First-principles data

* silicon dangling bond backed by one germanium, one oxygen and one silicon atom near the interface of HfO$_2$/SiO$_2$ on Si$_{0.5}$Ge$_{0.5}$(001) strained to the silicon lattice, 0.7 Å into the Si0.5Ge0.5 from interface 1, the upper (001) face of Si0.5Ge0.5 against SiO2, total charge 0, reaction: Si• + H2O → Si-OH + H: LC-ωPBE (remark: one path at one site in one model; the molecule starts bonded to another atom; the released atom ends up bonded, not free; not checked against measurements) energy of the initial state relative to the neutral dangling bond alone and H2O in the gas -1.50 eV
* Co(0001)-supported Mo4 cluster, before reaction with the surface: r2SCAN+rVV10 (remark: this method missed its lab check) energy of the heaped or upright form less the flat-lying form 1.60 eV
* dissociative electron ionisation of an isolated SeO$_2$Br molecule giving neutral SeOBr, O⁺ and 2 outgoing electrons: B2GP-PLYP-D3(BJ)//ωB97X-D3(BJ) (remark: not checked against measurements) thermochemical threshold energy at 0 K 16.09 eV
* clean Pt(111), reaction C2H5O* → C2H4O + H* at a full inhibitor layer of ethanol (bound by EtOH → C2H5O* + ½ H2; 4.2 per nm²), supercell area of 1.67 nm²: RPBE//r2SCAN+rVV10 (remark: r2SCAN+rVV10 missed its lab check on layers' densities and losses; other bonds change too) activation barrier 0.91 eV, reaction energy (to the adsorbed products) 0.60 eV, reaction energy (to the separated products) 0.53 eV, desorption energy of the gaseous product -0.07 eV
* Ga1 N1, technetium-on-gallium substitution, lowest-energy structure taken separately for each charge: hybrid DFT (HSE06) (remark: not checked against measurements) transition level above valence band (+1/0) 2.36 eV, pressure coefficient of the transition level's height above the valence band (+1/0) 2 meV/GPa, pressure coefficient of the transition level's depth below the conduction band (+1/0) 36 meV/GPa
* conversion of Si(OH)(NH$_2$)$_2$(NHSiH$_3$) and H$_2$O$_2$ to SiH$_3$(NH$_2$) and Si(OH)(NH$_2$)$_2$(OOH) in an aqueous medium, in pure water, 1 M undissociated molecules, continuum solvation only: PBE0-D3(BJ)/SMD//B3LYP-D4 (remark: checked against only a few measurements) Gibbs energy of reaction at 25 °C -17.9 kJ/mol
* bare W(110), reaction Hf(NMe2)4 → C8H23HfN4* + H* (by C-H scission; Hf(NMe2)4 = tetrakis(dimethylamido)hafnium) at a full inhibitor layer of trimethoxy(phenyl)silane (bound by SiPh(OMe)3 → SiC9H13O3* + ½ H2; 1.3 per nm²), 1.48 nm² cell, gas at 10 Pa: transition-state theory on optB88-vdW//r2SCAN+rVV10 (remark: not checked against measurements; with estimated vibrations) Arrhenius activation energy of the reaction from the adsorbed state (250 °C) 0.82 eV, log10 of the rate constant of the reaction from the adsorbed state in s⁻¹ (250 °C) 0.6, log10 of the reaction probability per collision (250 °C) -7.0
* a-Al$_2$O$_3$ with a surface OH coverage of 7.2 per nm², reaction O-H* + PCl3 → O-PCl2* + HCl, supercell area of 1.11 nm²: r2SCAN+rVV10 (remark: not checked against measurements; one patch of a glass that a learned potential made; other bonds change too; the slab has a lower form) reaction energy (from the separated reactants to the adsorbed products) -1.72 eV, reaction energy (from the separated reactants to the separated products) -1.21 eV, desorption energy of the gaseous product 0.50 eV
* CaAu in Cmcm, a < c < b: RPBE lattice constant a 4.070 Å, lattice constant b 11.296 Å, lattice constant c 4.696 Å
* Ga-Zn-O in the amorphous phase (Ga:Zn at. ratio 1:2), O atom (bonded to 1 Ga and 3 Zn; 3.60 Å from the defect) at an O vacancy holding one H (charge +1; as H on metal; the missing O was bonded to 4 Zn; nearest metals Zn at 1.8 Å, Zn at 2.0 Å, Zn at 2.5 Å, Zn at 3.0 Å and Ga at 3.0 Å): HSE06 on r2SCAN geometries (remark: such values missed their lab check; a learned potential made the glass) quadrupole coupling C_Q of ¹⁷O -1.96 MHz
* Ti–N bond cleavage in Ti(OH)$_3$-NHTi(OH)$_3$ (a cluster model of the oxidized titanium nitride surface) by Cl⁻ in aqueous solution, with 3 extra explicit water molecules and 1 M etchant, route where the new group first attaches to the metal: LC-ωPBE-D3(BJ)/SMD//B3LYP-D4 (remark: this method missed its lab check; a lower path may exist; the metal has fewer neighbors than in many solids, so may react far more easily than its film; the metal may hold too few waters; ωB97M-V's barriers on metals are below measured ones; forms with a further bridge, which can be much lower, were left out) Gibbs energy barrier at 25 °C (largest rise from the reactants or any minimum reached first) 120.1 kJ/mol, log10 of the Eyring rate per bond in s⁻¹ (25 °C, 1 mol/L of etchant) -8.3
* gas-phase reaction SiI2(CH3)2 → SiI2CH2 + CH4: ωB97M-V//PBE0-D3(BJ) (remark: this method missed its lab check on main-group barriers) activation enthalpy at 298 K (one step) 387.7 kJ/mol